First-principles data

hydroxylated monoclinic HfO2(-111), with 2.3 terminal OH and 2.3 bridging OH per nm², O atom (bonded to H and C; accepting an H bond from O) of intact adsorbed hexafluoroacetylacetone (enol), coverage 0.76 per nm²
functional: PBEsol ΔSCF on r2SCAN+rVV10 geometries
remark: its lab check passed, but had no case like this; at best metastable, as a reacted form is lower; a bond of the surface opens
O 1s binding energy (referenced to the vacuum level of the adsorbate-free surface, calibrated to one measured line): 538.72 eV
XPS chemical shift of O 1s from the substrate component: 3.38 eV

α-cristobalite SiO2(101) with 4.9 single silanols per nm², O atom (in C3H9O3Si; bonded to 2 O) of the adsorbed product of the step O-SiMe3* + O3 → O-SiMe2(CH2-OOOH)* (earlier: SiMe3(NMe2) binds at O-H and loses NMe2 as HNMe2), coverage 0.61 per nm²
functional: r2SCAN ΔSCF on r2SCAN+rVV10 geometries
remark: its lab check passed, but had no case like this; the product may have lower forms; less sure, as electrons probably drifted into a level that the hole pulls down
O 1s binding energy (referenced to the vacuum level of the adsorbate-free surface, calibrated to one measured line): 540.50 eV
XPS chemical shift of O 1s from the substrate component: 2.53 eV
relaxation contribution to the O 1s chemical shift with respect to the substrate peak: -0.53 eV